TaC [Fm-3m], randomly placed Cu atoms on Ta sites, 12.0 per 100 lattice sites, or 24% of the Ta sites by DFT (PBEsol) (remark: not fully relaxed) → root-mean-square displacement of the atoms from their lattice sites 0.12 Å, largest principal strain against the perfect crystal at equal volume (in any cell, uncertain by up to 2 points) 0.7 %
RuAl [Pm-3m], randomly placed Si atoms on Al sites, 25.0 per 100 lattice sites, or 50% of the Al sites by DFT (PBEsol) → root-mean-square displacement of the atoms from their lattice sites 0.06 Å, largest principal strain against the perfect crystal at equal volume (in any cell, uncertain by up to 2 points) 0.2 %
Cu2Al3 [P-3m1], randomly placed Al atoms on Cu sites, 6.0 per 100 lattice sites, or 15% of the Cu sites by DFT (PBEsol) (remark: a cell changed shape, which a film might not allow; it may no longer have this structure) → root-mean-square displacement of the atoms from their lattice sites 0.25 Å, largest principal strain against the perfect crystal at equal volume (in any cell, uncertain by up to 2 points) 10.2 %
cubic ZrN [Fm-3m], random distribution of Ru on the Zr sublattice, 2.9 defects per 100 lattice sites, i.e. 6% of the Zr sublattice by DFT (PBEsol) → root-mean-square displacement of the atoms from their lattice sites 0.07 Å, largest principal strain against the perfect crystal at equal volume (in any cell, uncertain by up to 2 points) 0.3 %
cubic Al3Sc [Pm-3m], random distribution of Ga on the Al sublattice, 5.8 defects per 100 lattice sites, i.e. 8% of the Al sublattice by DFT (PBEsol) → root-mean-square displacement of the atoms from their lattice sites 0.01 Å, largest principal strain against the perfect crystal at equal volume (in any cell, uncertain by up to 2 points) 0.1 %
Cu [Fm-3m], randomly placed Mg atoms on Cu sites, 25.0 per 100 lattice sites by DFT (PBEsol) (remark: the lattice partly rebuilt itself on relaxing; a cell changed shape, which a film might not allow) → root-mean-square displacement of the atoms from their lattice sites 0.27 Å, largest principal strain against the perfect crystal at equal volume (in any cell, uncertain by up to 2 points) 11.6 %
Mo [Im-3m], randomly placed Nb atoms on Mo sites, 25.0 per 100 lattice sites by DFT (PBEsol) → root-mean-square displacement of the atoms from their lattice sites 0.04 Å, largest principal strain against the perfect crystal at equal volume (in any cell, uncertain by up to 2 points) 0.1 %
orthorhombic NiSi [Pnma], random distribution of Ru on the Ni sublattice, 3.1 defects per 100 lattice sites, i.e. 6% of the Ni sublattice by DFT (PBEsol) → root-mean-square displacement of the atoms from their lattice sites 0.05 Å, largest principal strain against the perfect crystal at equal volume (in any cell, uncertain by up to 2 points) 1.9 %
orthorhombic Ni2Si [Pnma], carbon atoms inserted at random interstitial positions, N_defects/N_sites = 6.2/100 by DFT (PBEsol) → root-mean-square displacement of the atoms from their lattice sites 0.12 Å, largest principal strain against the perfect crystal at equal volume (in any cell, uncertain by up to 2 points) 1.0 %, mean number of Si neighbors of an interstitial 2, mean number of Ni neighbors of an interstitial 4
orthorhombic TiSi2 [Fddd], random distribution of Re on the Ti sublattice, 11.9 defects per 100 lattice sites, i.e. 36% of the Ti sublattice by DFT (PBEsol) → root-mean-square displacement of the atoms from their lattice sites 0.04 Å, largest principal strain against the perfect crystal at equal volume (in any cell, uncertain by up to 2 points) 1.8 %
hexagonal Al3Y [P6_3/mmc], disorder due to antisite defects, LRO parameter 0.00, ordered = 1, random = 0 by DFT (PBEsol) (remark: the lattice partly rebuilt itself on relaxing; a cell changed shape, which a film might not allow) → root-mean-square displacement of the atoms from their lattice sites 1.38 Å, largest principal strain against the perfect crystal at equal volume (in any cell, uncertain by up to 2 points) 9.5 %
hexagonal Ru [P6_3/mmc], random distribution of Br on the Ru sublattice, N_defects/N_sites = 3.1/100 by DFT (PBEsol) → root-mean-square displacement of the atoms from their lattice sites 0.06 Å, largest principal strain against the perfect crystal at equal volume (in any cell, uncertain by up to 2 points) 0.1 %